At the DFT (PBEsol) level, a sheet of Bi2SSeTe shows a mean in-plane stiffness (2D Young's modulus) of 55.83 N/m.
According to SevenNet-0 (machine-learned potential), ordered Hf0.5Ti0.5WSi2 [Pm, monoclinic] has a compression modulus of 159 GPa.
According to DFT (PBEsol), GeHf3O8 [Cmmm, orthorhombic] has an atomic volume of 11.6 Å3/atom.
According to DFT (PBEsol), Co9Ta2Ti [P4/mmm, tetragonal] (at 10 GPa) has a DOS near E_F (about ±0.4 eV) of 1.085 states/eV per atom.
According to rVV10, NbTe4W [P-6m2, hexagonal] has a DOS near E_F (about ±0.2 eV) of 0.581 states/eV per atom, a G_Hill of 23.39 GPa, a Young's modulus E in the Hill approximation of 58.54 GPa, a second-order elastic constant C11 of 102.9 GPa, a second-order elastic constant C12 of 31.35 GPa and a second-order elastic constant C13 of 16.69 GPa.
At the DFT (PBEsol) level, ordered Ge0.75Sn0.25 [Cmmm, orthorhombic] shows a ΔH_f of 0.16 eV/atom.
According to MACE-MPA-0 (machine-learned potential), Pb2HfTiO6 [P4mm] (-0.75% biaxial strain in the (100) plane) has a strain energy per atom of 1.015 meV atom⁻¹ and a ⟨σ_∥⟩ (tension positive) of -1.576 GPa.
At the PBE+D3(BJ) level, AuCl6Cs2Sb [P4/mmm, tetragonal] (at 2 GPa) (remark: doubtful) shows an electronic density of states at the Fermi level N(E_F) of 0.151 states/eV per atom.
At the PBE+U level, Na2O19V9 [C2/m, monoclinic] shows a unit-cell parameter a of 12.36 angstrom, a unit cell dimension b of 3.821 angstrom, a lattice parameter c of 15.40 angstrom and an angle β between the conventional lattice vectors a and c of 103.9 degrees.
According to PET-OMat-S (machine-learned potential), Nb3W [P4/mmm, tetragonal] ((100) biaxial strain, ε_∥ = +1.6%, ε_⊥ = 0) has a lowest q = 0 optical phonon frequency ν_opt (minus sign if imaginary) of 124.0 cm-1.
At the revTPSS level, AlO4ScZn [R3m, rhombohedral] shows a CBM effective mass of 0.38 mₑ.
At the HSE06@PBE level, LiCdPO4 [I-4] shows a theoretical band gap of 4.82 eV.
At the DFT (PBEsol) level, Cd3S2Se [P3m1, trigonal] shows an atomic volume of 25.9 Å3/atom.
At the BLYP level, a freestanding sheet of ordered Hf0.5Zr0.5SeTe shows an ionisation energy of 4.69 eV.
At the DFT (PBE) level, CoIrNi2Si4 [Pm] shows a ρ of 7.822 g cm⁻³, an average nearest-neighbor distance of 2.315 angstrom, a unit-cell parameter a of 5.294 angstrom, a unit cell dimension b of 3.238 angstrom, a lattice parameter c of 5.954 angstrom and an angle β between the conventional lattice vectors a and c of 90.08 degrees.
At the r2SCAN meta-GGA level, AlLuO3 [P63/mmc, hexagonal] ((10-10) biaxial strain, ε_∥ = -1.5%, ε_⊥ = 0) shows a theoretical band gap of 4.32 eV.